DFT results

When Ta2Nb3O12 (tantalum niobium oxide) (space group Pbcn) is calculated with DFT-r2SCAN, the states at the Fermi level per eV per atom of its element (Ta 5d) is 1.17, the states at the Fermi level per eV per atom of its element (Nb 4d) is 0.80 and the states at the Fermi level per eV per atom of its element (O 2p) is 0.040.

When K2TlRhF6 (potassium thallium rhodium fluoride) (space group Fm-3m) is calculated with DFT-r2SCAN, the formation energy is -2.33 eV/atom.

We ran r2SCAN+rVV10 on C6H22B10Ge2 (space group P2/c) and found that its hole mass (along b) is 2.9 m_e, its hole mass (at 10° from the normal to the ab plane) is 7.4 m_e and its hole mass (at 10° from a) is 12 m_e.

We ran DFT-r2SCAN on Sc2Cu2Sn intermetallic (space group P4/mbm) (remark: metallic, and in good metals electrons carry most of the heat) and found that its bulk over shear modulus is 1.78, its longitudinal sound speed is 5.21 km/s, its transverse sound speed is 2.95 km/s, its mean sound speed is 3.28 km/s, its Debye temperature is 374 K and its minimum lattice thermal conductivity is 0.91 W/(m K).

We ran r2SCAN + SOC on KBiMgBr6 (potassium bismuth magnesium bromide) (space group P312) and found that its valence spin splitting is 59 meV and its conduction spin splitting is 290 meV.

When InAlCl4 (indium aluminum chloride) (space group Pnma) is calculated with r2SCAN+rVV10 shifted to the HSE06 gap, the refractive index at long wavelengths is 1.81, the electronic permittivity is 3.29, the refractive index at 589 nm is 1.86, the birefringence at long wavelengths is 0.032, the birefringence at 589 nm is 0.033 and the Abbe number is 26.

When Cu8TeS4 (space group Cm) is calculated with DFT-r2SCAN, the formation energy is -0.15 eV/atom.

We ran DFT-HSE06 on Cu3FeO6 (copper iron oxide) (space group Cmmm) and found that its sizes of the largest moments within atomic spheres (Fe) is 4.03 μB, its sizes of the largest moments within atomic spheres (Cu) is 1.07 μB and its sizes of the largest moments within atomic spheres (O) is 0.26 μB.

When hexagonal zirconium ruthenium phosphide is calculated with DFT-r2SCAN, the reflectance (450 nm) is 51 %, the reflectance (550 nm) is 53 %, the reflectance (633 nm) is 51 % and the reflectance (650 nm) is 51 %.

We ran DFT-r2SCAN on Zr2MnRh intermetallic (space group P4/mmm) and found that its reflectance (450 nm) is 45 %, its reflectance (550 nm) is 54 %, its reflectance (633 nm) is 60 % and its reflectance (650 nm) is 60 %.

We ran DFT-r2SCAN on Li2HfS3 (lithium hafnium sulfide) (space group C2/m) and found that its mean Bader charge (Li) is 0.91 e, its mean Bader charge (Hf) is 2.28 e and its mean Bader charge (S) is -1.36 e.

When Sr5Sn2Te2 (space group Cmce) is calculated with r2SCAN+rVV10, the formation energy is -1.37 eV/atom.

We ran r2SCAN+rVV10 on Sn6PTe3Se2 (space group C2/m) and found that its states at the Fermi level per eV per atom of its element (Sn 5s) is 0.15, its states at the Fermi level per eV per atom of its element (Sn 5p) is 0.14, its states at the Fermi level per eV per atom of its element (P 3p) is 0.41, its states at the Fermi level per eV per atom of its element (Te 5s) is 0.017, its states at the Fermi level per eV per atom of its element (Te 5p) is 0.28 and its states at the Fermi level per eV per atom of its element (Se 4p) is 0.26.

When CeBi3S6 (cerium bismuth sulfide) (space group P21/m) is calculated with r2SCAN+rVV10, the electron mass (along b) is 0.75 m_e, the electron mass (at 4° from the normal to the ab plane) is 0.77 m_e and the electron mass (at 4° from a) is 3.4 m_e.

When MgCoRhAl intermetallic (space group F-43m) is calculated with DFT-r2SCAN, the interband ε2 (3 eV) is 8.5 and the interband ε2 (5 eV) is 7.5.

When ZrNiCuGa intermetallic (space group F-43m) is calculated with DFT-r2SCAN, the bulk modulus is 156 GPa.